DFT results

* WNi3Zn2 (space group P4/mmm): DFT (r2SCAN) (remark: without LO-TO splitting) top zone-centre optical mode 261 cm-1
* tetragonal In2Se5 (space group I4/m, #87): DFT (PBEsol) mh* (harmonic average over directions) 0.511 m0, Hill shear modulus 16.53 GPa, VRH-averaged elastic modulus E 40.20 GPa, C11 49.62 GPa, C12 -0.35 GPa
* trigonal Sr3S2Se (space group P-3m1, #164): B3LYP computed energy gap 3.67 eV
* YCuS2 (space group P2/m): DFT (r2SCAN) conduction-band effective mass 0.46 m0
* orthorhombic KY2F7 (space group Cmmm, #65), with the lattice vectors of KSc2F7: hybrid DFT (HSE06) computed direct gap Eg,dir 8.469 eV
* orthorhombic Sn2PbSiO8 (space group Cmm2, #35): DFT (r2SCAN) mh* (harmonic average over directions) 1.660 m0
* trigonal Ti3SSe5 (space group P3m1, #156): r2SCAN+D3(BJ) near-Fermi-level density of states (DOS, window half-width ≈ 0.2 eV) 0.231 states/eV per atom
* rhombohedral CdHfO3 (space group R-3, #148): LDA (VWN) computed energy gap 2.86 eV
* trigonal Pb2ZnI6 (space group P-31m, #162): r2SCAN+rVV10 (remark: doubtful: it includes the strain energy of another functional's geometry) formation enthalpy -0.92 eV atom⁻¹
* rhombohedral In4Ga3P3As4 (space group R3m, #160): DFT (r2SCAN) atomic volume 24.9 A^3/atom
* BaSrSbI (space group R3m): HISS conduction-band effective mass 0.40 m0
* cubic TiRu3 (space group Pm-3m, #221): MS-PBEl near-Fermi-level density of states (DOS, window half-width ≈ 0.2 eV) 1.159 states/eV per atom, mean magnitude of the group velocity on the Fermi surface 4.375 10⁵ m/s
* Ti3S (space group Cmcm): hybrid DFT (HSE06) near-Fermi-level density of states (DOS, window half-width ≈ 0.2 eV) 0.388 states/eV per atom
* trigonal TiSn2O6 (space group P-31m, #162): DFT (PBEsol) (remark: without LO-TO splitting) top zone-centre optical mode 697 cm-1
* monoclinic Sr4SnPbO8 (space group C2/m, #12): DFT (PBEsol) calculated density 6.206 g/cm^3, mean nearest-neighbor separation 2.167 Å, a-axis lattice constant 12.36 Å, lattice parameter b 5.811 Å, c-axis lattice parameter 5.995 Å, β (conventional cell) 90.20 deg
* rhombohedral InGaAsP (space group R3m, #160): mBEEF (remark: doubtful: it includes the strain energy of another functional's geometry) energy relative to the composition-weighted average of InGaP2 and InGaAs2 in their R-3m forms 16.26 meV/atom